{"formula": "Mg7SiN6 (103)", "sg": "Ibam, no. 72", "xc": "r2SCAN", "surface energy [J/m2]": 1.59}
{"formula": "MgMn2", "sg": "P6_3/mmc, no. 194", "xc": "r2SCAN", "volume [Å³/atom]": 16.9}
{"formula": "Li2MgCdP2", "sg": "P-4m2", "xc": "r2SCAN", "shear modulus [GPa]": 43, "Young's modulus [GPa]": 104}
{"formula": "FeCrTeO6", "sg": "P4_2nm, no. 102", "xc": "Boltzmann equation in r2SCAN+U", "remark": "without scattering by spins", "ratio of the lattice thermal conductivity in r2SCAN+U at 300 K in the best direction to that in the worst": 1.13, "lattice thermal conductivity in r2SCAN+U at 300 K in the worst direction [W/(m K)]": 23.76, "mean lattice thermal conductivity at 300 K by the Boltzmann equation in r2SCAN+U [W/(m K)]": 24.81}